DFT results

- BaAl2TeO6 in C2/c: r²SCAN average Bader volume per Ba atom 23.0 Å^3, average Bader volume per Al atom 3.7 Å^3, average Bader volume per Te atom 17.6 Å^3, average Bader volume per O atom 16.9 Å^3
- Fe2Ni in Cmcm: r²SCAN average Bader volume per Fe atom 11.3 Å^3, average Bader volume per Ni atom 12.2 Å^3
- CoPdAs4 in P2/m: r²SCAN average Bader volume per Co atom 11.3 Å^3, average Bader volume per Pd atom 16.6 Å^3, average Bader volume per As atom 18.6 Å^3
- Ba3CdU2S9 in P-3m1: r²SCAN+rVV10 average Bader volume per Ba atom 29.4 Å^3, average Bader volume per Cd atom 14.9 Å^3, average Bader volume per U atom 17.5 Å^3, average Bader volume per S atom 29.9 Å^3
- Hg3VO2F6 in C2/m: r²SCAN+U+rVV10 average Bader volume per Hg atom 21.8 Å^3, average Bader volume per V atom 6.4 Å^3, average Bader volume per O atom 13.9 Å^3, average Bader volume per F atom 13.6 Å^3
- Pd12PtCu6 in R-3: r²SCAN average Bader volume per Pd atom 15.1 Å^3, average Bader volume per Pt atom 16.5 Å^3, average Bader volume per Cu atom 11.3 Å^3
- Ba2Ag4SnSb3 in P-4m2: r²SCAN+rVV10 average Bader volume per Ba atom 27.6 Å^3, average Bader volume per Ag atom 22.7 Å^3, average Bader volume per Sn atom 27.6 Å^3, average Bader volume per Sb atom 31.0 Å^3
- Ag3SnCl7 in Cm: r²SCAN+rVV10 average Bader volume per Ag atom 21.5 Å^3, average Bader volume per Sn atom 12.7 Å^3, average Bader volume per Cl atom 26.5 Å^3
- HgCd2In2Br6 in P2/m: r²SCAN+rVV10 average Bader volume per Hg atom 32.1 Å^3, average Bader volume per Cd atom 17.2 Å^3, average Bader volume per In atom 26.1 Å^3, average Bader volume per Br atom 33.4 Å^3
- Y3Al in Pm-3m: r²SCAN average Bader volume per Y atom 22.9 Å^3, average Bader volume per Al atom 40.7 Å^3
- Zr2TiPdN in P4/mmm: r²SCAN average Bader volume per Zr atom 14.6 Å^3, average Bader volume per Ti atom 11.9 Å^3, average Bader volume per Pd atom 27.9 Å^3, average Bader volume per N atom 11.8 Å^3
- HfTi2AlN in Cmcm: r²SCAN average Bader volume per Hf atom 16.3 Å^3, average Bader volume per Ti atom 11.6 Å^3, average Bader volume per Al atom 22.7 Å^3, average Bader volume per N atom 11.6 Å^3
- AgPS3 in C2/m: r²SCAN average Bader volume per Ag atom 21.4 Å^3, average Bader volume per P atom 10.3 Å^3, average Bader volume per S atom 26.5 Å^3
- C11H17NO4 in Cc: r²SCAN+rVV10 average Bader volume per C atom 8.0 Å^3, average Bader volume per H atom 6.4 Å^3, average Bader volume per O atom 16.8 Å^3, average Bader volume per N atom 15.3 Å^3
- La3In in I4/mmm: r²SCAN average Bader volume per La atom 30.2 Å^3, average Bader volume per In atom 39.4 Å^3
- rock-salt SnSe in Fm-3m: r²SCAN+rVV10 average Bader volume per Sn atom 23.6 Å^3, average Bader volume per Se atom 30.0 Å^3